Simulation summary

| crystal | space group | functional | calculated VBM–CBM gap [eV] |
|---|---|---|---|
| Be4PoTe3 | P-43m | HSE06 | 2.22 |
| LiSr4Mg7ON7 | P3m1 | HSE06 | 2.71 |
| Ga2AuAgTe4 | I-4 | HSE06 | 0.75 |
| Ti2AlLiN4 | P2/m | r2SCAN | 0.14 |
| ZnHg2MgTe4 | I-42m | HSE06 | 1.21 |
| Ta2SiO6 | P42/mnm | DD-r²SCANH with spin-orbit coupling | 1.69 |
| LiAl3GeSb2 | Imm2 | DD-RSH-CAM with spin-orbit coupling | 0.98 |
| MnCo2CaO6 | Cm | HSE06 | 3.86 |
| InZnNS | R3m | HSE06 | 1.03 |
| LuVNi2SnGe | P-4m2 | HSE06 | 0.00 |
| As2TeO8 | C2/m | HSE06 | 2.57 |
| Nb11Mg2Sb3 | Pmm2 | r²SCAN+rVV10 | 0.00 |
| CuNO3 | Pnma | HSE06+D3 | 2.57 |
| ReMo4Ta3 | P4/mmm | r2SCAN | 0.00 |
| Sn4O7 | P21/c | HSE06 | 1.43 |
| GaGe2Si2As | P212121 | r²SCANh | 1.75 |